First-principles data

zinc-blende InAs (space group F-43m, no. 216), platinum replacing indium, 1-in-16 replacement
functional: PBEsol
remark: doubtful: the moment doesn't fit the electron count, so bands are partly filled on this k-mesh
net spin moment of the cell: 1.592 μB
largest spin moment on one atom: 0.347 μB

SrRuCoO₆ (space group P312, no. 149), neutral ruthenium interstitial, 27-atom simulation cell
functional: r2SCAN
net spin moment of the cell: 2.916 μB
largest spin moment on one atom: 1.706 μB

In₂Ga₄PAs₅ (space group P3m1, no. 156), germanium replacing indium (next to 1 As and 3 P), 1-in-8 replacement
functional: GAM
remark: doubtful
net spin moment of the cell: 0.334 μB
largest spin moment on one atom: 0.045 μB

In2GaAl3As6 (space group P31m), neutral Al-on-As antisite (next to 1 Al, 1 Ga and 2 In), 36-atom cell
functional: PBEsol
remark: doubtful
net spin moment of the cell: 0.244 μB
largest spin moment on one atom: 0.029 μB